* KAgI2 (potassium diiodoargentate) (I4/mcm, No. 140): r²SCAN+rVV10 density 4.98 g/cm³, E_hull (compound itself excluded from the hull) 5 meV per atom, cohesion energy 2.73 eV/atom
* BaCaGe (Pnma): r²SCAN electronic contribution to the dielectric constant 14.27, lowest optical phonon frequency at Γ 50 1/cm, highest zone-centre vibrational frequency including the LO shift 193 1/cm
* CsBr2Cl (P4/mmm): r²SCAN+rVV10 density 2.96 g/cm³, E_hull (compound itself excluded from the hull) 100 meV per atom, cohesion energy 2.39 eV/atom
* Zr2AsTe (P63/mmc, No. 194): r²SCAN V/N 22.7 A^3/atom